First-principles data

MACE-MPA-0 (machine-learned potential) run on LaAlTa2O8 (P2/m) (remark: without LO-TO splitting) finished: maximum zone-center phonon frequency (no LO-TO splitting) = 779 1/cm
MACE-MPA-0 (machine-learned potential) run on Ba2CuO3 (Immm) (remark: without LO-TO splitting) finished: maximum zone-center phonon frequency (no LO-TO splitting) = 440 1/cm
PBEsol run on ZnCd₄S₄Se (R3m) (remark: without LO-TO splitting) finished: maximum zone-center phonon frequency (no LO-TO splitting) = 318 1/cm
r2SCAN run on Y2ScRh3Ni3In3 (Imm2), -0.5% biaxial strain in the (010) plane (remark: without LO-TO splitting) finished: maximum zone-center phonon frequency (no LO-TO splitting) = 239 1/cm
Stillinger-Weber (force field) run on ordered Hg₀.₄Zn₀.₆S (R3m), +2% uniaxial strain along [11-20] (remark: without LO-TO splitting) finished: maximum zone-center phonon frequency (no LO-TO splitting) = 452 1/cm
rVV10 run on F (R-3m), at 6 GPa (remark: without LO-TO splitting) finished: maximum zone-center phonon frequency (no LO-TO splitting) = 889 1/cm
PBEsol run on In₄NAs₃ (P3m1), at 4.5 GPa (remark: without LO-TO splitting) finished: maximum zone-center phonon frequency (no LO-TO splitting) = 511 1/cm
SevenNet-0 (machine-learned potential) run on HgPb₂SSe₂ (P3m1), on the lattice of Cd2HgSSe2 (remark: doubtful: a control may not isolate what it is meant to, or may not be quite as described; without LO-TO splitting) finished: maximum zone-center phonon frequency (no LO-TO splitting) = 223 1/cm
HSE06 run on Ti6InGe (P-6m2) (remark: without LO-TO splitting) finished: maximum zone-center phonon frequency (no LO-TO splitting) = 294 1/cm
PBEsol run on Bi₃AuCu₂Mg₆ (Immm) (remark: without LO-TO splitting) finished: maximum zone-center phonon frequency (no LO-TO splitting) = 259 1/cm
HSE06 run on Mg2CoZn2Cu (C2/m) (remark: without LO-TO splitting) finished: maximum zone-center phonon frequency (no LO-TO splitting) = 304 1/cm
PET-OMat-S (machine-learned potential) run on Y₂TbSi₆ (R3̄m) (remark: not the ground state; without LO-TO splitting) finished: maximum zone-center phonon frequency (no LO-TO splitting) = 400 1/cm